First-principles data

* RbYP2O6 (P-31c): r2SCAN mean atomic volume 15.7 Å³/atom
* GeSiH₂Cl₆ (Pmn2₁, #31): r²SCAN+rVV10 mean atomic volume 23.9 Å³/atom